{"compound": "gaseous Sc(tfac)3", "system": "tfac: trifluoroacetylacetonato", "method": "PBE0-D3(BJ)", "shortest Sc–O bond distance between the central atom and a ligand [angstrom]": 2.082, "maximum centre–ligand Sc–O bond distance [angstrom]": 2.093, "q_IAO of the central Sc [e]": 1.49, "q(Sc) of the central atom from Bader analysis [e]": 2.22}
{"compound": "gaseous Sc(dmap)3", "system": "dmap: 1-dimethylamino-2-propoxo", "method": "PBE0-D3(BJ)", "shortest Sc–O bond distance between the central atom and a ligand [angstrom]": 1.967, "maximum centre–ligand Sc–O bond distance [angstrom]": 1.993, "shortest Sc–N bond distance between the central atom and a ligand [angstrom]": 2.387, "maximum centre–ligand Sc–N bond distance [angstrom]": 2.598, "q_IAO of the central Sc [e]": 1.35, "q(Sc) of the central atom from Bader analysis [e]": 2.09}